Calculated properties

bare Cu(111), bis(ethylcyclopentadienyl)ruthenium adsorbed on a full inhibitor layer of butyl(dimethylamino)dimethylsilane (bound by SiMe2(nBu)(NMe2) → SiC8H20N* + ½ H2; 1.3 per nm²), less one molecule per cell,, 1.48 nm² cell; r²SCAN+rVV10; minimum H(molecule)–Cu(surface) distance: 2.71 Å; vertical position of the precursor's Ru atom relative to the topmost non-hydrogen atom of the unperturbed layer, positive above: -0.2 Å; net QTAIM (Bader) charge of the adsorbed species: -0.07 e